Calculated properties

PBEsol on r²SCAN geometries gives Ni interstitial in hydrogenated amorphous silicon carbonitride (a-SiCN:H, 39 at.% H) (εF = Eg/2, referenced to the VBM) (remark: not checked against measurements; the glass is a bond-switching model) an equilibrium charge state of 0.00 e.
r²SCAN+rVV10//rev-vdW-DF2 gives the reaction Ni(iPr-dad)* → Ni(CH3CH(CH3)NCHCHNC(CH3)CH3)* + H* on Al/Ni-terminated NiAl(110) (iPr-dad: 1,4-diisopropyl-1,4-diazabutadiene) (remark: the same calculation in rev-vdW-DF2 missed its lab check) an activation barrier relative to the adsorbed reactant of 0.53 eV.
ωB97M(2)//PBE0-D3(BJ) gives the gas-phase reaction Rh(MeCp)(chd) → Rh(cyclo[CH2CHCHCHCHCH]) + MeCpH (MeCpH: 1-methylcyclopentadiene, chd: 1,3-cyclohexadiene) (remark: not checked against measurements; a ground state's spin is unsure) an enthalpy of reaction at 298 K of 388.9 kJ mol⁻¹.
DD-RSH-CAM predicts that Oᵢ in cubic BAs has a minimum O–B interatomic distance in charge state 0 of 1.37 Å.
HISS predicts that a vacancy of Ga in β-Ga2O3 [C2/m] (on the Ga site with 4 O neighbours at a mean 1.84 Å, net spin 2 μB at charge -1 and 1 μB at charge -2, in a metastable form at charge -1) (remark: one charge is never the lowest (negative U); such values missed their lab check) has a classical (Franck-Condon) emission energy for radiative electron capture at charge -1 of 1.72 eV and a vertical photoionisation energy for electron release from charge state -2 of 4.68 eV.
HSE06 predicts that P_O in InGaZnO₄ [P2/m] (cation-ordered structure, O site coordinated by 3 In + 1 Zn, average distance 2.12 Å, total magnetic moment 0 μB for q = +7 and 1 μB for q = +6, metastable configuration for q = +7) (remark: it has rearranged away from the named sites; one charge is never the lowest (negative U); an unsure charge correction) has a configuration-coordinate difference ΔQ between the q = +7 and q = +6 equilibrium geometries of 10.47 amu^½ Å and a ΔR_max between charge states +7 and +6 of 0.71 Å.
r²SCAN on HSE06 geometries predicts that Al_Hf-N_O in baddeleyite-type HfO₂ (charge +1, spin 1/2, on the O site with 3 Hf at a mean 2.08 Å, about C1 symmetry, nucleus: N with 1 O at 1.37 Å, 1 Al at 1.88 Å and 1 Hf at 2.14 Å, part of the defect and with the most spin) (remark: this charge is never the stable one) has an e²Qq/h (¹⁴N) of -6.06 MHz and an integrated spin magnetization in the atom's Voronoi volume of 0.742 electrons.
RPBE + transition-state theory with r²SCAN vibrations predicts that Al₃Ti [I4/mmm] (TiAl3-type (D0_22), 0.2 at.% Ti-rich) (remark: the same calculation in r2SCAN missed its lab check on diffusion in compounds) has an Ea(Al, ⊥ c, 300 °C) for net transport, non-tracer of 2.59 eV, a common logarithm of the basal-plane net-transport diffusivity (not the tracer value) of aluminum in cm²/s at 100 °C of -36.6, a common logarithm of the basal-plane net-transport diffusivity (not the tracer value) of aluminum in cm²/s at 300 °C of -24.4 and a common logarithm of the basal-plane net-transport diffusivity (not the tracer value) of aluminum in cm²/s at 400 °C of -21.0.
r²SCAN+rVV10 on rescaled r²SCAN geometries gives P bound to a monovacancy in Ir [Fm3̄m] (equilibrium vacancies, 1 bar PH₃ + 1 bar H₂, compound formation excluded) (remark: not checked against measurements) a log₁₀ solubility of P (P/host atomic ratio) at 100 °C of -11.7, a log₁₀ solubility of P (P/host atomic ratio) at 400 °C of -5.4 and a log₁₀ solubility of P (P/host atomic ratio) at 800 °C of -2.3.
optB88-vdW//rev-vdW-DF2 predicts that the reaction Al(acac)(CH3)2* → Al(acac)(CH3)* + CH3* on Mo(111) (acac: acetylacetonate) (remark: the same calculation in rev-vdW-DF2 missed its lab check) has an activation barrier relative to the adsorbed reactant of 0.55 eV and an ETS relative to the gas-phase reactant of -2.40 eV.
transition-state theory on r²SCAN+rVV10 predicts that tricarbonyl(2,3-dimethylbutadiene)ruthenium adsorbed on a full inhibitor layer of pyridine (bound by pyridine → pyridine*; 2.5 per nm²) on bare Ru(0001) (1.57 nm² cell, gas at 10 Pa) (remark: not checked against measurements; it binds more strongly between the inhibitors; with estimated vibrations) has a common logarithm of the fraction of sites occupied by the intact molecule at equilibrium at 250 °C, disregarding reactions of -8.0.
r²SCAN+rVV10 gives yttrium-doped tetragonal Hf₀.₅Zr₀.₅O₂ (space group P42/nmc) with Y on 6.25% of its cation sites and compensating vacancies on 1.56% of its O sites (+3% biaxial strain relative to the polar phase's (111) plane, lowest-energy orientation for this phase, one Hf₁₅Zr₁₅Y₂O₆₃ SQS cell) (remark: the tetragonal cell is distorted, and is tetragonal only on average) an average AIM (Bader) charge of Y of 2.27 e, an average AIM (Bader) charge of Hf of 2.73 e, an average AIM (Bader) charge of Zr of 2.69 e and an average AIM (Bader) charge of O of -1.36 e.
CCSD(T)//ωB97X-D3(BJ) gives dissociative electron attachment to gas-phase CCl₂I yielding CCl₂⁻ + I (remark: not checked against measurements) a 0 K thermochemical threshold energy of -0.03 eV.
ωB97M-V/SMD//B3LYP-D4 predicts that the first intermediate in the aqueous cleavage of the Si-O bond of Si(CH2SiH3)(OH)2-OSiH3 (a cluster model of a low-k film or a silane's monolayer) by H3PO4 (3 further explicit waters, etchant at 1 mol/L, associative path; at this point: adduct) has a Si-O Wiberg bond order (bond to the leaving group) of 0.58, an IAO charge on the central Si atom of 1.78 e and an IAO charge q(O) of the leaving atom of -1.04 e.
PBEsol predicts that the jump of one matrix silicon atom into an adjacent vacant silicon site in NiSi [Pnma] (d = 3.16 Å, Δ(x, y, z) = (-0.5, 0, 0.33) in fractional coordinates) (remark: not checked against measurements) has a forward hop barrier of 1.57 eV.
harmonic transition-state theory on optB88-vdW//rev-vdW-DF2 predicts that H transfer from adsorbed CH₃CH₂OH to adsorbed acac, giving Hacac* + CH₃CH₂O*, on Rh(111) (Hacac: acetylacetone (enol), acac: acetylacetonate) (remark: the same calculation in rev-vdW-DF2 missed its lab check on barriers) has a common logarithm of the rate constant of the back reaction in s⁻¹ per site, at 300 °C and unit coverages of 11.7.
r²SCAN ΔSCF on r²SCAN+rVV10 geometries gives a C atom (in C7H11NZr; bonded to 3 H and N; one of 2 alike) of the adsorbed product of the step O-H* + O-Zr(C5H5)(NMe2)2* → (O)2Zr(C5H5)(NMe2)* + HNMe2 (earlier: ZrCp(NMe2)3 binds at O-H and loses NMe2 as HNMe2) on a-SiO₂ functionalized with OH at 4.1 groups/nm² (adsorption density 0.69 nm⁻²) (remark: its lab check passed, but had no case like this; one small patch, and a learned potential made the glass; the surface is metastable, as it has a lower form; the product may have lower forms) an EB(C 1s) (adsorbate-free surface E_vac = 0, calibrated to one experimental line) of 291.29 eV.
HSE06 gives Au on Zn's site in wurtzite ZnO [P63mc] (charge +2, spin 1/2, about Cs symmetry, nucleus: Au with 5 O at 2.01 to 2.31 Å, part of the defect, 2.31 Å from the atom with the most spin) an integrated spin magnetization in the atom's Voronoi volume of 0.208 electrons, a PAW-sphere p spin population of the atom of 0.006 electrons and a Nd↑ − Nd↓ in the atom's PAW sphere of 0.188 electrons.
r²SCAN+SOC + Boltzmann transport with a constant mean free path predicts that Y₅Ru₂ [C2/c] (r2SCAN-relaxed structure, b < c < a) (remark: not checked against measurements) has a transverse orbital magnetoresistance ratio averaged over three axes for field times mean free path of 100 T nm of 5.0 %, a transverse orbital magnetoresistance ratio averaged over three axes for field times mean free path of 1000 T nm of 110 %, a longitudinal Lorentz-force magnetoresistance Δρ/ρ0 (three-axis mean, B × mean free path = 100 T nm) of 2.5 % and a longitudinal Lorentz-force magnetoresistance Δρ/ρ0 (three-axis mean, B × mean free path = 1000 T nm) of 45 %.
PBE0-D3(BJ)//ωB97X-D3(BJ) predicts that the gas-phase dissociative ionization e⁻ + Ni(CO)(PMe3) → Ni(PMe3) + CO⁺ + 2 e⁻ (remark: not checked against measurements; a ground state's spin is unsure) has a 0 K thermochemical threshold energy of 16.28 eV.
r²SCAN with semicore states gives an O atom (bonded to 1 In and 3 Zn at 1.94 to 2.23 Å) in amorphous indium zinc oxide with an atomic In:Zn ratio of 1:1 (undefected host, quenched structure no. 4) (remark: such values missed their lab check; a learned potential made the glass; the sign means little, as η is near 1) a NQCC C_Q for ¹⁷O of 1.98 MHz.
B2GP-PLYP-D3(BJ)//ωB97X-D3(BJ) predicts that the gas-phase dissociative electron attachment e⁻ + RhCp(CO)(py) → RhCp(CO)⁻ + pyridine (py: pyridine) (remark: not checked against measurements) has a 0 K thermochemical threshold energy of 0.01 eV.
PBE0-D3(BJ)//ωB97X-D3(BJ) predicts that the ionizing electron–H₂NCH₂CH₂NH₂ collision producing NH₂CH₂CH₂ + NH₂⁺ + 2e in the gas phase (parent molecule: ethylenediamine) has a 0 K thermochemical threshold energy of 14.64 eV.
HSE06 on r²SCAN geometries gives a Ga atom (neighbours O at 1.87, 1.88 and 1.89 Å; nearest metal Zn at 2.69 Å; 1.77 Å from the defect) with the most spin in its sphere at an O vacancy (charge +1; the missing O was bonded to 2 Ga and 2 Zn; nearest metals Zn at 1.4 Å, Ga at 1.8 Å, Zn at 2.3 Å, Ga at 2.3 Å and Ga at 3.4 Å) in amorphous mixed oxide of indium, gallium and zinc in the atomic proportions 1:3:2 (remark: a learned potential made the glass; this form is never the stable one in HSE06) a Ns↑ − Ns↓ in the atom's PAW sphere of 0.123 electrons, an atomic p spin population (PAW sphere) of 0.117 electrons and a d component of the site-projected spin magnetisation (PAW sphere) of 0.009 electrons.